With HISS, we obtain for B on Si's site next to interstitial C in diamond cubic Si (space group Fd-3m) (net spin 0 μB at charge +1 and 1 μB at charge 0) (remark: one vibration describes it poorly; such values missed their lab check) a Huang–Rhys factor S for relaxation in charge state +1 from the geometry of charge state 0 of 5.1, an accepting-mode phonon energy ħΩ for charge state +1, along the +1/0 configuration coordinate of 47 meV and an accepting-mode phonon energy ħΩ for charge state 0, along the +1/0 configuration coordinate of 48 meV.
Calculations on the reaction Y-O + NH3 → Y-NH2 + H-O of one molecule with one Y-O bond in a-Y2O3 (at one 2.12 Å bond picked for a low transition state, with the attacked Y bonded to 5 O, and the leaving O to 4 Y at angles of 96°, 98° and 160° to the bond) with r2SCAN+rVV10 (remark: a learned potential made the glass; other bonds change too) yield a ZPE correction to the energy of the reactant complex (relative to the isolated molecule and pristine glass) of 0.10 eV.
With r2SCAN+rVV10, we obtain for the reaction SiH2Cl* → SiH2* + Cl* (decomposition of an adsorbed fragment; the group's Cl moves to a surface Si atom that is three or more bonds from its site, and its Si atom bonds to a surface Si atom that is two bonds from its site) at the two atoms of one dimer (Si-SiH2Cl and Si-Cl) on otherwise clean Si(001)-2×1, with one P atom just under the site (2.36 nm² cell) (remark: the reference surface relaxed to a lower form) a lower bound on the TS imaginary frequency of 91 cm-1.
With HSE06+rVV10 on r2SCAN+rVV10 geometries, we obtain for single Zn atom on free-standing monolayer 1H-WSe2 with a V_WSe6 vacancy complex (one W and its six Se neighbours missing) (where it lands, in a periodic sheet of 74 atoms) a HOMO energy relative to the vacuum level on the atom's side of -5.53 eV and a lowest unoccupied level relative to vacuum on the atom side of -5.16 eV.
With r2SCAN, we obtain for the 14 O atoms (those within 4 Å of the defect) at an O vacancy holding one H (charge +1; as H on metal; the missing O was bonded to 4 Zn; nearest metals Zn at 1.9 Å, Zn at 1.9 Å, Zn at 1.9 Å, Zn at 2.2 Å and Ga at 3.4 Å) in non-crystalline In–Ga–Zn oxide with [In]:[Ga]:[Zn] = 5:1:6 (remark: not checked against measurements; a learned potential made the glass; without the cell's charged background, about 0.2 eV higher per unit of positive charge) an initial-state ⟨E_B(defect) − E_B(no defect)⟩ for the O 1s level of the same atoms of 0.05 eV.
Calculations on one H atom on free-standing graphene with a four-atom hole (one C and its three neighbours) (where it lands) with r2SCAN+rVV10 yield a distance d from the membrane midplane of 1.26 Å, a QTAIM charge of H of 0.11 e, a magnetic moment in the PAW sphere of H of 0.00 μ_B, a minimum H(guest)–C(sheet) distance of 1.10 Å, a max. atomic displacement (sheet) of 0.31 Å and a net spin moment of 0.00 μ_B.
Calculations on Ni(Hf) in zircon-type hafnium silicate (charge -1, spin 3/2, about Cs symmetry) with HSE06 yield a total hafnium spin population of 0.00 electrons, a total nickel spin population of 2.19 electrons, a total oxygen spin population of 0.79 electrons and a total silicon spin population of 0.02 electrons.
Calculations on one impact of a neutral 25 eV He atom on restructured variant of non-crystalline Si3N4 carrying both NH and F (incident along the normal, aimed at a point 0.1 Å from the highest Si atom, on a line that passes 0.69 Å from F 0.6 Å above the top and 0.10 Å from Si 0.8 Å below the top, slab at 0 K, depths below the host's highest atom, negative above it) with r2SCAN molecular dynamics (remark: one trajectory, not a mean; a learned potential made the glass) yield a kinetic energy of the projectile at t = 0.4 fs of 24.99 eV, a kinetic energy of the projectile at t = 2.2 fs of 24.92 eV, a kinetic energy of the projectile at t = 4.1 fs of 23.92 eV, a kinetic energy of the projectile at t = 6.1 fs of 16.50 eV, a kinetic energy of the projectile at t = 7.1 fs of 12.25 eV and a kinetic energy of the projectile at t = 8.7 fs of 14.82 eV.
Calculations on Bi on Ge's site next to interstitial O in diamond-cubic Ge (space group Fd-3m) (net spin 1 μB at charge 0 and 0 μB at charge -1) with DD-r2SCAN (remark: one charge is never the lowest (negative U); the pair isn't bound at some charges; such barriers missed their lab check, and real ones can be far lower) yield a classical electron capture barrier at charge 0 from the configuration coordinate diagram of 0.00 eV, a Marcus-theory energy barrier to electron capture, initial charge 0 of 0.00 eV and an E_b (Marcus), hole capture, q = -1 of 0.00 eV.
Calculations on SiH3SiH2 adsorbed on Si-terminated CoSi2(111) precovered with 1.8 PF3 per nm² (1.12 nm² cell) with RPBE//rev-vdW-DF2 (remark: the same calculation in rev-vdW-DF2 missed its lab check on clean surfaces; an adsorbed state may be short-lived; a bond is so stretched that an adsorbate may be little more than its pieces) yield a change in adsorbate binding energy from the clean surface (positive = weakened, negative = strengthened) of 0.37 eV.
With r2SCAN, we obtain for a silicon vacancy near the interface of SiO2 with the (001) surface of relaxed Si0.25Ge0.75 (8.0 Å into the Si0.25Ge0.75 from interface 1, at a site bonded to 3 Ge + 1 Si, Fermi level at the VBM of Si0.25Ge0.75, against Si) (remark: one site in one model; includes a wider rearrangement of the stack; the carrier is trapped on other atoms nearby; not converged with the cell's size; not checked against measurements) an E^f (q = +1) of 3.36 eV.
Calculations on TiCpCl3 adsorbed on Si-terminated C54-TiSi2(111) precovered with 8.8 Si per nm² (1.36 nm² cell) with rev-vdW-DF2 (remark: this method missed its lab check on clean surfaces) yield an energy of adsorption (negative = exothermic) of -0.59 eV and a change in adsorbate binding energy from the clean surface (positive = weakened, negative = strengthened) of 0.01 eV.
Calculations on a (0001) slab in vacuum with 7 cation layers cleaved from bulk wurtzite AlN (space group P6_3mc) (2×2 cell, with 3 × (OH⁻ added on the positive face and H⁺ added on the negative face), doped with 1 Sc for Al per 33 Å² cell, dopants in the outermost cation layer at the polarization's positive face) with r2SCAN+rVV10 (remark: not checked against measurements; includes a lasting rearrangement of the host) yield a solution energy (taking up rock-salt ScN and giving off wurtzite AlN) of -0.530 eV per Sc.
Calculations on the band of the Si-O stretch of OH bonded to Si (mixed with the motion of the slab's own bonds; bend of OH bonded to Si; 2 modes per cell) at the reacting site before the step O-SiMe3* + ZnEt2 → O-ZnEt* + SiMe3Et (earlier: SiMe3(NMe2) binds at O-H and loses NMe2 as HNMe2) on α-cristobalite SiO2(101) slab bearing 4.9 single silanols (≡Si-OH) per square nanometer of surface (1.6 nm² cell) with rev-vdW-DF2 yield a bond length averaged over the stretching bonds of 1.638 Å.
Calculations on an O atom (bonded to 1 In and 2 Ga at 1.83 to 2.24 Å) in amorphous In-Ga-Zn oxide (In:Ga:Zn = 1:4:1) (defect-free, quenched sample 5) with LAK on r2SCAN geometries (remark: such values missed their lab check; a learned potential made the glass) yield a ¹⁷O C_Q of 5.26 MHz.
With r2SCAN, we obtain for an In atom (bonded to 5 O; 2.54 Å from the defect) at interstitial H (charge -1; as a hydroxyl; nearest metals In at 2.5 Å, In at 2.5 Å, In at 2.5 Å, Ga at 2.9 Å and Ga at 3.1 Å) in amorphous InGaO_x (In/Ga = 1/2) (remark: not checked against measurements; a learned potential made the glass; metals trap two of the electrons, and in HSE06 such forms are almost never as stable as charge +1; includes a lasting rearrangement of the glass; without the cell's charged background, about 0.2 eV higher per unit of positive charge; with the core hole its sign may differ) an initial-state chemical shift of the In 1s binding energy from its mean in the defect-free film of 0.29 eV and an initial-state indium 1s core-electron binding energy minus that of the same atom without the defect of 0.23 eV.
With transition-state theory on rev-vdW-DF2//r2SCAN+rVV10, we obtain for the reaction Sb(CH3)3(g) → Sb(CH3)2* + CH3* (dissociative adsorption) at the two atoms of one dimer (bare As and bare As) on adsorbate-free c(4×4)β GaAs(001) (the dimer is the middle one of its block, 1.28 nm² cell) (remark: r2SCAN+rVV10 missed its lab check on barriers; one fragment hasn't reached its own site) a log10 of the reaction rate per free site in s⁻¹ from the gas at 1 Torr and 400 °C of -10.7, a log10 of the reaction rate per free site in s⁻¹ from the gas at 1 Torr and 550 °C of -8.3, a log10 of the reaction rate per free site in s⁻¹ from the gas at 1 Torr and 700 °C of -6.5, a log₁₀ of the first-order rate constant for reaction from the adsorbed state, in s⁻¹, at 400 °C of -1.8, a log₁₀ of the first-order rate constant for reaction from the adsorbed state, in s⁻¹, at 550 °C of 1.1 and a log₁₀ of the first-order rate constant for reaction from the adsorbed state, in s⁻¹, at 700 °C of 3.1.
With r2SCAN-D4//ωB97X-D3(BJ), we obtain for the gas-phase ion-pair formation e⁻ + SiI(NMe2) → SiI⁻ + NMe2⁺ (rearranged) + e⁻ (remark: not checked against measurements) a thermochemical reaction threshold ΔE(0 K) of 8.03 eV.
With PBEsol on HSE06 geometries, we obtain for the Al(Hf)-Y(Zr) complex in ordered Hf0.5Zr0.5O2 (space group Pc) (polar orthorhombic phase, Hf and Zr in alternate (001) planes, charge -1, spin 1/2, about C1 symmetry, nucleus: Al with 6 O at 1.91 to 2.02 Å, part of the defect, 1.93 Å from the atom with the most spin) (remark: this charge is never the stable one; the isotropic part lacks core polarization) a ²⁷Al isotropic hyperfine coupling constant of -23.2 MHz and a b(²⁷Al) = (A_∥ − A_iso)/2 of 0.75 MHz.
With r2SCAN+rVV10, we obtain for Zn_1 on Mg(0001) an energy change on swapping places with a surface atom of -0.390 eV.
Calculations on the aqueous cleavage of the Ga-O bond of Ga(OH)2(H2O)-OIn(OH)2(H2O) (a cluster model of an oxide of In, Ga, Zn or Sn, such as IGZO or ITO) by HCl (3 further explicit waters, etchant at 1 mol/L, its parts already together, a path on which the metal first binds the new group) with ωB97M-V/SMD//B3LYP-D4 (remark: this method missed its lab check; the metal has fewer neighbors than in many solids, so may react far more easily than its film; the metal may hold too few waters; ωB97M-V's barriers on metals are below measured ones; forms with a further bridge, which can be much lower, were left out) yield a Gibbs energy of activation at 25 °C taken as the largest increase from the reactants or any preceding minimum of 30.1 kJ mol⁻¹ and a log10 of the Eyring rate constant per bond (s⁻¹) at 25 °C and 1 M preassociated etchant of 7.5.
With r2SCAN+rVV10, we obtain for a WSe2 multilayer of 6 layers in the AbA BcB CaC BcB CaC AbA stacking order (sites lettered from the bottom, anions in capitals) a lattice constant a (taken from the isolated layer and kept fixed) of 3.303 Å, a dipole potential step (upper vacuum relative to lower vacuum) of -145.7 mV and an out-of-plane dipole moment per unit area P_2D (positive upward) of -1.29 pC/m.
With DD-PBE0 on HSE06 geometries, we obtain for Rh(i) in 4H-silicon carbide (4H polytype, charge +1, spin 1, about C3v symmetry, nucleus: Rh with 6 Si at 2.17 to 2.58 Å and 6 C at 2.18 to 2.33 Å, part of the defect and with the most spin) (remark: the ground state is unsure) a spin density integrated over the atom's Voronoi cell of 1.051 electrons.
With r2SCAN on HSE06 geometries, we obtain for O on N's site next to Si on Al's site in wurtzite AlN (space group P63mc) (charge -1, spin 1/2, about Cs symmetry, nucleus: O with 3 Al at 1.75 to 1.82 Å, part of the defect, 2.73 Å from the atom with the most spin) (remark: in a test radical the isotropic part was over 25% off the all-electron value) an isotropic hyperfine parameter a for ¹⁷O of 6.89 MHz and an axial component of the ¹⁷O hyperfine tensor, (A∥ − A_iso)/2 of -3.83 MHz.